derived from DFT (r2SCAN) run on AlO(NO₃) (No. 4), start: r²SCAN finished: r2SCAN mean-field band gap underlying one-shot GW = 3.86 eV
r2SCAN run on Li₇Ti₂S₆ (No. 148) finished: shear modulus = 35 GPa, modulus of elasticity in tension = 88 GPa